Simulation summary

According to PET-OMAD-S (machine-learned potential), tetragonal Ca2TiSnO6 (P4/mmm) has a volume per atom of 12.2 Å³ per atom.
At the PBEsol+D3(BJ) level, tetragonal CuGaSeTe (I4mm) shows a DOS within ~0.2 eV of EF of 0.446 states/eV per atom and an avg. Fermi velocity vF of 6.792 10⁵ m/s.
At the GGA-PBE level, trigonal Co9Mn5 (P3m1) (remark: doubtful) shows a magnetization M of 0.62 μB per atom.
At the LDA level, orthorhombic SnPbHf2O6 (Amm2) shows an electron effective mass m* of 0.33 mₑ.